GeN4PbSi (Pm, #6) by PBE+D3(BJ) -> average electron effective mass 0.25 m_0
SrZrO3 (Pnma), +1.5% uniaxial strain along [010] by rev-vdW-DF2 -> average electron effective mass 0.63 m_0
PbS4Si (I-4, #82), at 1.5 GPa by GLLB-SC -> average electron effective mass 0.49 m_0
AlAsInP (R3m, #160), -0.5% equibiaxial strain in (0001) by PBEsol -> average electron effective mass 0.08 m_0